DFT results

(0 1 0) AlBNP surface (space group Cm, monoclinic), film thickness 6.1 Å
functional: PBEsol
E_surf: 0.81 J/m²

(0 1 0) orthorhombic NiGe surface, film thickness 6.9 Å
functional: LDA
E_surf: 1.85 J/m²